Computed values

monoclinic Ca5 Ge3 O11 (space group C2/m), Na atom occupying a Ca lattice site
functional: derived from HSE06, and from the study of a defect (r²SCAN, against HSE06's band edges, with one trapped carrier's self-interaction removed)
distance of the dopant's acceptor level from the nearer band edge: 1.49 eV

tetragonal Al1 Cs1 Si4 Te10 (space group I-4), B atom occupying a Si lattice site
functional: derived from HSE06, and from the study of a defect (r²SCAN, against HSE06's band edges, with one trapped carrier's self-interaction removed)
distance of the dopant's acceptor level from the nearer band edge: 1.01 eV

λ-tantala, Zr atom occupying a Ta lattice site
functional: derived from HSE06, and from the study of a defect (r²SCAN, against HSE06's band edges, with one trapped carrier's self-interaction removed)
distance of the dopant's acceptor level from the nearer band edge: 0.30 eV

monoclinic Ag1 Al1 S4 Sn2 (space group P21/c), In atom occupying a Sn lattice site
functional: derived from HSE06, and from the study of a defect (r²SCAN+rVV10, against HSE06's band edges)
distance of the dopant's acceptor level from the nearer band edge: 0.97 eV

cubic ordered Mg0.75Zn0.25Te (space group P-43m), Li atom occupying a Mg lattice site
functional: derived from HSE06, and from the study of a defect (r²SCAN+rVV10, against HSE06's band edges, with one trapped carrier's self-interaction removed)
distance of the dopant's acceptor level from the nearer band edge: 0.58 eV

CsAlAs2SeS4 (space group P1), Ge on As's site
functional: derived from HSE06, and from the study of a defect (r²SCAN, against HSE06's band edges, with one trapped carrier's self-interaction removed)
distance of the dopant's acceptor level from the nearer band edge: 1.26 eV

tetragonal Al10 Ca2 Ga4 O32 Sr10 Te1 (space group I-4), Be atom occupying an Al lattice site
functional: derived from HSE06, and from the study of a defect (r²SCAN, against HSE06's band edges, with one trapped carrier's self-interaction removed)
distance of the dopant's acceptor level from the nearer band edge: 1.16 eV

monoclinic Ba1 Ge1 N8 Si5 (space group Cm), B atom occupying a Si lattice site
functional: derived from HSE06, and from the study of a defect (r²SCAN, against HSE06's band edges)
distance of the dopant's acceptor level from the nearer band edge: 1.63 eV

triclinic As9 Bi7 O24 (space group P1), Ge atom occupying an As lattice site
functional: derived from HSE06, and from the study of a defect (r²SCAN+rVV10, against HSE06's band edges, with one trapped carrier's self-interaction removed)
distance of the dopant's acceptor level from the nearer band edge: 1.55 eV

orthorhombic Al1 N1 O1 Zn1 (space group Pmc21), Be atom occupying an Al lattice site
functional: derived from HSE06, and from the study of a defect (r²SCAN, against HSE06's band edges, with one trapped carrier's self-interaction removed)
distance of the dopant's acceptor level from the nearer band edge: 0.85 eV

monoclinic O3 Rb2 Zn2 (space group P21/c), Li atom occupying a Zn lattice site
functional: derived from HSE06, and from the study of a defect (r²SCAN, against HSE06's band edges, with one trapped carrier's self-interaction removed)
distance of the dopant's acceptor level from the nearer band edge: 1.19 eV

Cs3Ta2As4O12Cl (space group C2/m), Ge on As's site
functional: derived from HSE06, and from the study of a defect (r²SCAN, against HSE06's band edges)
distance of the dopant's acceptor level from the nearer band edge: 1.93 eV